When a surface Ga atom (bonded to 3 As, and to Cl of the adsorbate; 0.5 Å below the adsorbate-free surface's top heavy atom) beside intact adsorbed ZrCl4 on clean GaAs(110) surface (coverage = 0.74/nm2) is calculated with PBEsol ΔSCF on r²SCAN+rVV10 geometries (remark: its lab check passed, but had no case like this; its calibration, in a metal, may not carry over), the Ga 2p3/2 core-level binding energy (CLBE, from the surface's pre-adsorption vacuum level, aligned to one measured peak) is 1121.84 eV.
When a surface Ga atom (bonded to 3 O, and to N of the adsorbate; 1.4 Å below the adsorbate-free surface's top heavy atom) beside the adsorbed product of the step O-H* + O-Zr(C5H5)(NMe2)2* → (O)2Zr(C5H5)(NMe2)* + HNMe2 (earlier: ZrCp(NMe2)3 binds at O-H and loses NMe2 as HNMe2) on a-InGaZnO4 (6.9 OH/nm²) (coverage = 0.86/nm2) is calculated with r²SCAN ΔSCF on r²SCAN+rVV10 geometries (remark: its lab check passed, but had no case like this; one small patch, and a learned potential made the glass; the surface is metastable, as it has a lower form; its calibration, in a metal, may not carry over; the product may have lower forms), the Ga 2p3/2 core-level binding energy (CLBE, from the surface's pre-adsorption vacuum level, aligned to one measured peak) is 1122.72 eV.